Computed values

[DFT-PBEsol] Cu3Au-type La3In (Pm-3m): density of states N(E) averaged over approximately EF ± 0.2 eV = 1.308 states/eV per atom, Hill shear modulus = 21.42 GPa, Young's modulus E in the Hill approximation = 55.17 GPa, c11 = 63.55 GPa, c12 = 33.28 GPa, c44 = 27.03 GPa
[DFT-r2SCAN] hexagonal Mg1 Pb1 (P6₃/mmc): density of states N(E) averaged over approximately EF ± 0.2 eV = 0.499 states/eV per atom, Fermi-surface average of vF = 8.392 10⁵ m/s
[DFT-r2SCAN] hexagonal Au1 Ge1 Sc1 (P6₃mc) (remark: doubtful): density of states N(E) averaged over approximately EF ± 0.2 eV = 0.132 states/eV per atom
[DFT-PBE] shandite-type Ni₃Sn₂S₂ (R3̄m), +3% biaxial strain in the (11-20) plane: density of states N(E) averaged over approximately EF ± 0.2 eV = 0.542 states/eV per atom
[DFT-PBE] orthorhombic Li1 Rh3 (Imm2), +1.6% biaxial strain in the (100) plane, other dimensions held: density of states N(E) averaged over approximately EF ± 0.2 eV = 0.942 states/eV per atom, Fermi-surface average of vF = 3.882 10⁵ m/s, mean in-plane stress (negative in compression) = 6.097 GPa
[DFT (LDA)] orthorhombic Ni6 Pd1 Pt1 (Pmm2): density of states N(E) averaged over approximately EF ± 0.2 eV = 1.874 states/eV per atom, spin polarisation in the vicinity of the Fermi level = -75.57 %, maximum local spin moment = 0.674 μB
[DFT-PBEsol] monoclinic Au1 Cu3 Sn4 (C2/m), +0.8% biaxial strain in the (001) plane: density of states N(E) averaged over approximately EF ± 0.2 eV = 0.322 states/eV per atom, strain-induced change in total energy = 1.208 meV per atom, mean in-plane stress (negative in compression) = 1.194 GPa
[DFT-PBE] monoclinic Mo1 Ni2 Pt2 Ti1 (C2/m): density of states N(E) averaged over approximately EF ± 0.2 eV = 0.795 states/eV per atom
[PBE+SOC] ε-Ag₃Sn: density of states N(E) averaged over approximately EF ± 0.2 eV = 0.279 states/eV per atom
[PW91] alpha-elemental bismuth, at 4.5 GPa (remark: doubtful): density of states N(E) averaged over approximately EF ± 0.2 eV = 0.063 states/eV per atom, orientationally averaged unscreened plasma frequency = 2.758 eV, ωp (basal plane) = 3.087 eV, c-axis unscreened plasma energy = 1.940 eV, product of resistivity and electron mean free path, averaged over directions = 58.68 10⁻¹⁶ Ω m², bulk resistivity × MFP, basal plane = 48.22 10⁻¹⁶ Ω m²
[DFT-PBEsol] tetragonal C1 N1 Ta1 Zr1 (P4/mmm), -0.8% uniaxial strain along [001]: density of states N(E) averaged over approximately EF ± 0.2 eV = 0.317 states/eV per atom, Fermi-surface average of vF = 8.979 10⁵ m/s, strain-induced change in total energy = 1.486 meV per atom, uniaxial stress (+ tensile, − compressive) = -4.646 GPa
[DFT-PBE] tetragonal As2 Fe1 Ni1 Rb1 (I4̄m2), on the lattice of KNiFeAs2: density of states N(E) averaged over approximately EF ± 0.2 eV = 0.501 states/eV per atom
[DFT-PBE] rhombohedral Fe4 Pt1 (R3̄m), on the lattice of Fe4Co: density of states N(E) averaged over approximately EF ± 0.2 eV = 0.897 states/eV per atom, spin polarisation in the vicinity of the Fermi level = -31.66 %, maximum local spin moment = 2.567 μB
[DFT (LDA)] hexagonal Li1 Pt2 Sn1 (P6₃/mmc), -0.75% biaxial strain in the (0001) plane (remark: doubtful): density of states N(E) averaged over approximately EF ± 0.2 eV = 0.378 states/eV per atom
[rSCAN] half-Heusler TiRuSb (F4̄3m): density of states N(E) averaged over approximately EF ± 0.2 eV = 1.393 states/eV per atom, Fermi-surface average of vF = 2.426 10⁵ m/s
[DFT-PBE] Heusler FeCo₂In, +3% biaxial strain in the (001) plane, other dimensions held (remark: doubtful): density of states N(E) averaged over approximately EF ± 0.2 eV = 0.515 states/eV per atom, spin polarisation in the vicinity of the Fermi level = -17.96 %